Simulation summary

Task: estimate the MS2 result for Hg₂Pt (P4/mmm).
Answer: calculated bandgap energy 0.00 eV

Task: estimate the PBEsol result for Cr2SbCl (R-3m).
Answer: magnetic moment 1.99 μB/atom

Q: What does SevenNet-l3i5 (machine-learned potential) give for SrGa2In2 (Imm2) (-2.4% biaxial strain in the (010) plane, other dimensions held)?
A: The ΔE vs. the undeformed cell is 8.302 meV per atom and the mean in-plane stress (negative in compression) is -2.286 GPa.

Q: What does r²SCAN give for AlB2-type TaB₂ (remark: without LO-TO splitting)?
A: The maximum zone-center phonon frequency (no LO-TO splitting) is 817 cm-1.

Task: estimate the PBEsol result for Ti₂LaKO₆ (Pmm2).
Answer: formation energy per atom -3.19 eV/atom

Task: estimate the HSE06@PBE result for a sheet of ordered GaTe₀.₅Se₀.₅.
Answer: calculated min. direct gap 1.987 eV

Q: What does r²SCAN give for MnCuAgO₃ (Pnna)?
A: The maximum site-projected spin moment is 3.630 μB.

Q: What does PBEsol give for ZrWMo2N4 (P2/m) (+2% biaxial strain in the (010) plane, other dimensions held)?
A: The near-Fermi-level density of states (DOS, window half-width ≈ 0.2 eV) is 0.470 states/eV per atom, the ΔE vs. the undeformed cell is 21.09 meV per atom and the mean in-plane stress (negative in compression) is 15.88 GPa.

Q: What does MACE-MPA-0+D3(BJ) (machine-learned potential) give for 15R-ZnS?
A: The relative total energy (P3m1 phase taken as zero) is 1.12 meV per atom.

Q: What does LDA give for GaVSi2 (R3m)?
A: The calculated bandgap energy is 0.00 eV.

Task: estimate the PBEsol result for ordered In₀.₅Ga₀.₅P (P3m1).
Answer: calculated bandgap energy 0.61 eV
In experiments on In0.5Ga0.5P (phase not stated), the band gap is 1.8 eV.

Q: What does rev-vdW-DF2 give for FeCl₂ (C2/m) (remark: not the ground state)?
A: The lattice parameter a is 6.217 Å, the b lattice parameter is 3.446 Å, the unit-cell parameter c is 6.142 Å, the crystal density is 3.398 g cm⁻³, the avg. NN distance rNN is 2.450 Å and the cell angle beta (conventional cell) is 109.8 °.
As measured, FeCl2 (lawrencite, R-3m) has a density of 3.16 g/cm³ (specific gravity).

Task: estimate the RPBE+D3 result for Al₂GaSb₃ (P3m1).
Answer: calculated min. direct gap 0.483 eV

Task: estimate the optB88-vdW result for Sn₂ZrS₃Se₃ (Cm).
Answer: cell volume per atom 25.6 A^3/atom

Q: What does EAM (force field) give for FeNi₃ (R-3m) (-1.2% [0001] uniaxial strain)?
A: The ΔE vs. the undeformed cell is 1.451 meV per atom and the σ (uniaxial, tension positive) is -3.546 GPa.

Q: What does PBE+U give for Pb₃NiAu₁₀O₁₂ (C2)?
A: The cell volume per atom is 15.7 A^3/atom.

Q: What does PBEsol give for InCuO (Cmme) (at 6 GPa) (remark: doubtful)?
A: The near-Fermi-level density of states (DOS, window half-width ≈ 0.2 eV) is 0.141 states/eV per atom.

Task: estimate the PBEsol result for Ir₃Mn₃La₂Ge₄ (P2/m) (+1.5% equibiaxial strain in (001), other strain components zero).
Answer: calculated bandgap energy 0.00 eV

Q: What does MACE-MPA-0 (machine-learned potential) give for ordered Mg₀.₈Zn₀.₁Cd₀.₁O (R-3m)?
A: The formation energy per atom is -2.51 eV/atom.

Task: estimate the PET-OMAD-S (machine-learned potential) result for TiZrN (Cmmm) (+1% [010] uniaxial strain).
Answer: cell volume per atom 13.9 A^3/atom

Task: estimate the MACE-MPA-0 (machine-learned potential) result for W₃Ge₂Si₄ (Fmm2).
Answer: bulk modulus B0 255 GPa

Task: estimate the PBE result for GaInYAs₃ (C2/m).
Answer: near-Fermi-level density of states (DOS, window half-width ≈ 0.4 eV) 0.440 states/eV per atom

Task: estimate the PBEsol result for CoMnY (Imma) ((001) biaxial strain, ε = +2%).
Answer: magnetic moment 0.86 μB/atom

Q: What does LDA give for CuBr (Fm-3m) (remark: doubtful: the gap is so narrow that the bands may be crossed or inverted)?
A: The calculated min. direct gap is 1.383 eV.
Measurements on CuBr (zinc blende, F-43m) find a band gap of 3.05 eV (298 K).

Q: What does PBE+D3(BJ) give for SnTaSe₄ (P-3m1)?
A: The crystal density is 7.302 g cm⁻³, the avg. NN distance rNN is 2.656 Å, the lattice parameter a is 3.648 Å, the unit-cell parameter c is 12.15 Å and the ⟨d⟩ from the Ta site to its 6 NNs is 2.632 Å.

Q: What does EAM (force field) give for AuPt (P-6m2) (remark: doubtful: it relaxed to a cell whose proportions differ from the given one's by over 8%)?
A: The θD from elastic constants is 189.9 K.

Task: estimate the PET-OMat-S (machine-learned potential) result for MgSiO₃ ilmenite.
Answer: min. optical phonon freq. at Γ (imag. as negative) 266.5 cm-1

Task: estimate the HSEsol result for Ba2SbTaO6 (Fm-3m).
Answer: calculated min. direct gap 2.570 eV

Task: estimate the SevenNet-0 (machine-learned potential) result for Cs5RbCl6 (P-3m1).
Answer: cell volume per atom 42.4 A^3/atom

Task: estimate the LDA result for InPS2Te2 (C2) (remark: doubtful: the gap is so narrow that the bands may be crossed or inverted).
Answer: calculated bandgap energy 0.08 eV

Task: estimate the PBEsol result for Sc3AlN4 (R-3m) (remark: doubtful: the gap is so narrow that the bands may be crossed or inverted).
Answer: calculated bandgap energy 0.14 eV

Task: estimate the r²SCAN result for GeSiCSn (P3m1) (-2.4% [11-20] uniaxial strain).
Answer: calculated bandgap energy 0.00 eV